{"compound": "low-density non-crystalline InGaZnO4 (mass density 5.53 g/cm³)", "system": "O atom (of a hydroxyl; neighbours Zn at 2.09 Å (which has 4 O), Ga at 2.11 Å (5 O), In at 2.15 Å (5 O); H at 0.993 Å; 0.99 Å from the defect) at interstitial H (charge +1; as a hydroxyl; nearest metals Zn at 2.5 Å, In at 2.6 Å, Zn at 2.6 Å, Ga at 2.7 Å and Zn at 2.9 Å)", "method": "LAK with a full core hole on r2SCAN geometries", "remark": "such values missed their lab check; a learned potential made the glass; the structure isn't a minimum in HSE06; includes a lasting rearrangement of the glass", "defect-induced shift of the same atom's O K-edge onset [eV]": 1.78, "centre-of-gravity shift of the O K-edge absorption spectrum with respect to the same atom in the defect-free cell [eV]": 1.13}